formula; system; method; remark; result
α-alumina; Zn–Zn defect pair (Zn_Al–Zn_Al), charge +1, spin 3/2, about C1 symmetry, nucleus: Al with 6 O at 1.83 to 1.98 Å, 1.95 Å from the atom with the most spin; r2SCAN on HSE06 geometries; "the ground state is unsure; the isotropic part lacks core polarization"; "a_iso(²⁷Al) -7.78 MHz; axial part b of the aluminum-27 hyperfine interaction (A∥ = A_iso + 2b) -0.14 MHz"
Pt(111) (clean surface); "surface Pt atom (bonded to 9 Pt, and to O of the adsorbate; 0.1 Å above the adsorbate-free surface's top heavy atom) beside intact adsorbed acetic acid, adsorbate coverage of 0.94 per nm²"; RPBE ΔSCF on r2SCAN+rVV10 geometries; -; "Pt 4f7/2 BE (vs. EF, one-point calibration to experiment) 71.06 eV; Pt 4f7/2 chemical shift referenced to the substrate's own Pt 4f7/2 line 0.00 eV"
diffusion of the interstitial B along the Σ5 (310)[001] symmetric tilt grain boundary in fluorite NiSi2; -; RPBE; not checked against measurements; diffusion barrier along [001] 1.62 eV
(2×2)-O/Ru(0001) (0.25 ML, hcp hollow); "surface Ru atom (bonded to 9 Ru, and to N of the adsorbate; 1.1 Å below the adsorbate-free surface's top heavy atom) beside reacted SiH3(NEt2) (split into C4H11NSi (on O and Ru) and 2 × H (on Ru)), adsorbate coverage of 0.99 per nm²"; r2SCAN ΔSCF on r2SCAN+rVV10 geometries; "its lab check passed, but had no case like this; other products may be lower"; "Ru 3d5/2 BE (vs. EF, one-point calibration to experiment) 279.95 eV; Ru 3d5/2 chemical shift referenced to the substrate's own Ru 3d5/2 line -0.05 eV; Ru 3d5/2 core-level shift excluding final-state screening, relative to the same line of the substrate -0.05 eV; ΔBE_final(Ru 3d5/2) vs. substrate peak 0.00 eV"